Computed values

Compound & Space group & Theory & Remark & Result \\
\hline
cubic MgTe$_2$(110) on a cubic Rb$_2$SnCl$_6$(110) substrate, coincidence cell 2 & - & r²SCAN+rVV10 with HSE06 band edges & - & VBM of the film relative to the substrate 2.40 eV; CBM of the film relative to the substrate 0.365 eV \\
hexagonal WSe$_2$(0001) on a cubic YN(100) substrate & - & r²SCAN+rVV10 with HSE06 band edges & - & VBM of the film relative to the substrate -0.741 eV; CBM of the film relative to the substrate -0.391 eV \\
NiAs-type RhTe(10-11)/trigonal NiTe$_2$(0001) & - & r²SCAN+rVV10 & - & W$_{sep}$ 1.50 J/m2; shortest distance across the interface 2.57 angstrom; contact potential difference Φ(film) − Φ(substrate) 0.318 eV \\
Fm-3m TiN(100) on R3m InSe(0001), fit 2 & - & r²SCAN+rVV10 & - & shortest distance across the interface 3.04 angstrom; potential step due to the interface dipole -1.22 eV \\
In(001)/single-layer WS$_2$ & - & r²SCAN+rVV10 & - & unrelaxed interfacial cleavage energy 0.377 J/m2; interlayer distance 3.23 angstrom; WF of the contact 4.07 eV; vacuum level change (sheet-covered minus bare surface) 0.274 eV \\
Sc$_4$In$_2$O$_9$ & P-3c1 & DFT (r2SCAN) & - & magnetic moment per atom 0.0 μ_B/atom \\
amorphous HfO$_2$–AlIr interface & - & DFT (r2SCAN) & a learned potential made the glass; this method failed a lab check: effective work function on HfO₂ & Φ$_m$,eff 3.93 eV \\
B1 KF(100)/cubic BaSnO$_3$(100) & - & r²SCAN+rVV10 & - & W$_{sep}$ 0.828 J/m2; shortest distance across the interface 2.12 angstrom; potential step due to the interface dipole -2.70 eV \\
Ca$_3$Hg$_2$ (211) & P4/mbm & DFT (r2SCAN) & - & workfunction 3.0 eV \\
3C-Ag(111) contact to tetragonal KAgO(110), coincidence cell 2 & - & r²SCAN+rVV10 with HSE06 band edges & this method failed a lab check: a barrier's change between two metals on one substrate & n-type Schottky barrier height 1.16 eV; p-type Schottky barrier height 1.80 eV \\
Pm-3m AuZn(110) on R-3m HgIn(11-20) & - & r²SCAN+rVV10 & - & W$_{sep}$ 1.45 J/m2; shortest distance across the interface 2.77 angstrom; contact potential difference Φ(film) − Φ(substrate) 0.811 eV \\
vertical MgI$_2$/In2Se3-tet heterostructure of monolayers & - & r²SCAN+rVV10 & - & E$_b$ 10.0 meV/Å^2; interlayer distance 3.65 angstrom; interface dipole barrier -0.0647 eV \\
vertical In2Se3-oct/PtTeS heterostructure of monolayers & - & HSE06 with r²SCAN's spin-orbit shift & - & calculated bandgap of the bottom layer 1.23 eV; calculated bandgap of the top layer 1.50 eV \\
Fm-3m Na2S(110) on I-42d CuInSe2(110) & - & r²SCAN+rVV10 & - & W$_{sep}$ 0.617 J/m2; shortest distance across the interface 2.51 angstrom; potential step due to the interface dipole -1.36 eV \\
cubic Ir(110)/orthorhombic Sc$_2$S$_3$(001) & - & r²SCAN+rVV10 & this method failed a lab check: work of separation & W$_{sep}$ 2.09 J/m2 \\
tetragonal MgF$_2$(101) on a trigonal Mg$_3$Sb$_2$(01-11) substrate, coincidence cell 2 & - & r²SCAN+rVV10 with HSE06 band edges & - & VBM of the film relative to the substrate -5.78 eV; CBM of the film relative to the substrate 3.33 eV \\
Tl(0001) on YPO4(100) (zircon structure) & - & r²SCAN+rVV10 & - & interfacial distance 2.38 angstrom \\
Fm-3m NbN(100) on P63/mmc Pm(0001) & - & r²SCAN+rVV10 & - & W$_{sep}$ 2.46 J/m2; shortest distance across the interface 2.43 angstrom; contact potential difference Φ(film) − Φ(substrate) -0.231 eV \\
vertical CH/WSe$_2$ heterostructure of monolayers & - & HSE06 with r²SCAN's spin-orbit shift & - & calculated bandgap of the bottom layer 1.72 eV; calculated bandgap of the top layer 4.32 eV \\
cubic SrZrO$_3$(100) on a cubic ZnFe$_2$O$_4$(100) substrate & - & r²SCAN+rVV10 with HSE06 band edges & - & VBM of the film relative to the substrate 0.932 eV; CBM of the film relative to the substrate 2.89 eV \\
orthorhombic Ba$_3$P$_4$(110)/orthorhombic InGaN$_2$(010) [wurtzite (10-10)] & - & r²SCAN+rVV10 & - & W$_{sep}$ 1.48 J/m2; shortest distance across the interface 1.80 angstrom; potential step due to the interface dipole -0.731 eV \\
cubic KCl(100) on an orthorhombic Ag$_2$SiO$_3$(001) substrate, coincidence cell 2 & - & r²SCAN+rVV10 with HSE06 band edges & - & VBM of the film relative to the substrate -1.71 eV; CBM of the film relative to the substrate 2.86 eV \\
apatite Ca$_5$P$_3$O$_{12}$F(0001) on a rhombohedral Al$_2$O$_3$(0001) substrate & - & r²SCAN+rVV10 with HSE06 band edges & - & VBM of the film relative to the substrate -1.41 eV; CBM of the film relative to the substrate -2.06 eV \\
body-centered cubic K(110)/hexagonal V$_2$AlC(0001), coincidence cell 2 & - & r²SCAN+rVV10 & - & W$_{sep}$ 1.10 J/m2; shortest distance across the interface 3.18 angstrom; contact potential difference Φ(film) − Φ(substrate) -2.48 eV \\